Calculated properties

[GGA-PBE] hexagonal Ru-Rh compound Ru3Rh [P-6m2, #187], -0.5% biaxial strain in the (0001) plane: relative change in the (0001) interplanar spacing = 0.309 %
[PBE+D3(BJ)] 2H-GaS, +1.6% biaxial strain in the (0001) plane: relative change in the (0001) interplanar spacing = -0.849 %
[r²SCAN] HfV5CN5 [P3m1], -2.4% biaxial strain in the (0001) plane: relative change in the (0001) interplanar spacing = 1.594 %
[PBE+D3(BJ)] rhombohedral Sb2Te3 [R-3m, #166], +2% biaxial strain in the (0001) plane: relative change in the (0001) interplanar spacing = -2.131 %
[GGA-PBE] rhombohedral GeSi3C [R3m, #160], +2.4% biaxial strain in the (0001) plane: relative change in the (0001) interplanar spacing = -0.869 %
[GGA-PBE] alpha-Si3N4 [P31c], -1.5% biaxial strain in the (0001) plane: relative change in the (0001) interplanar spacing = 0.866 %
[GGA-PBE] hexagonal Na-In-Hg-Pb compound Na8InHg3Pb4 [P-6m2, #187], +1.5% biaxial strain in the (0001) plane: relative change in the (0001) interplanar spacing = -0.469 %
[GGA-PBE] trigonal CdZnTe2 (cadmium zinc telluride) [P3m1, #156], -0.5% biaxial strain in the (0001) plane: relative change in the (0001) interplanar spacing = 0.302 %
[GGA-PBEsol] Mg3Ir [P63/mmc], +1.5% biaxial strain in the (0001) plane: relative change in the (0001) interplanar spacing = -0.578 %
[PBE+D3(BJ)] tsumoite (BiTe), +1.6% biaxial strain in the (0001) plane: relative change in the (0001) interplanar spacing = -1.809 %
[PBE+D3(BJ)] trigonal TaMoS3Se [P3m1, #156], +3% biaxial strain in the (0001) plane: relative change in the (0001) interplanar spacing = -0.898 %
[GGA-PBE] NiPt [R-3m], -1% biaxial strain in the (0001) plane: relative change in the (0001) interplanar spacing = 0.769 %
[r2SCAN+D3(BJ)] rhombohedral Ga2TeSe [R3m, #160], -1.2% biaxial strain in the (0001) plane: relative change in the (0001) interplanar spacing = 0.770 %
[GGA-PBE] rhombohedral Co-Cu-Al compound CoCu2Al2 [R3m, #160], +1% biaxial strain in the (0001) plane: relative change in the (0001) interplanar spacing = -0.637 %
[GGA-PBE] trigonal GaAlN2 (gallium aluminum nitride) [P3m1, #156], +0.75% biaxial strain in the (0001) plane: relative change in the (0001) interplanar spacing = -0.353 %
[rev-vdW-DF2] trigonal W2Mo2SeTe7 [P3m1, #156], -1% biaxial strain in the (0001) plane: relative change in the (0001) interplanar spacing = 0.527 %
[GGA-PBEsol] 3R-CuInO2, -3% biaxial strain in the (0001) plane: relative change in the (0001) interplanar spacing = 1.949 %
[r2SCAN+rVV10] trigonal ZrMoSe3Te [P3m1, #156], -1.6% biaxial strain in the (0001) plane: relative change in the (0001) interplanar spacing = 0.885 %
[r²SCAN] rhombohedral Zr4WC5 (zirconium tungsten carbide) [R-3m, #166], +2% biaxial strain in the (0001) plane: relative change in the (0001) interplanar spacing = -1.148 %
[GGA-PBEsol] CaMg4Y [P-6m2], +1.6% biaxial strain in the (0001) plane: relative change in the (0001) interplanar spacing = -0.931 %
[GGA-PBE] rhombohedral Fe-Pt-Ni compound FePt2Ni4 [R-3m, #166], -2.4% biaxial strain in the (0001) plane: relative change in the (0001) interplanar spacing = 1.703 %
[GGA-PBEsol] TaSiC2 [P3m1], -1.5% biaxial strain in the (0001) plane: relative change in the (0001) interplanar spacing = 0.969 %
[r²SCAN] calcite-type NiCO3, +0.5% biaxial strain in the (0001) plane: relative change in the (0001) interplanar spacing = -0.484 %
[rev-vdW-DF2] rhombohedral Ge2BiSbSe5 [R3m, #160], +0.5% biaxial strain in the (0001) plane: relative change in the (0001) interplanar spacing = -0.403 %